{"compound": "YAg7Ga5", "space_group": "Imm2", "method": "r²SCAN", "Ga 4p orbital occupancy per atom": 2.5, "band center ε_4p − EF of occupied Ga states [eV]": -3.92}